Calculated properties

crystal  space group  system  method  calculated energy gap between occupied and unoccupied states [eV]  total spin moment m$_s$ of the cell [μB]  maximum atom-resolved spin moment [μB]
La$_4$N$_2$O$_3$  C2/m  neutral lanthanum vacancy (VLa) (6-fold site), 45-atom supercell  HSE  1.319  3  0.884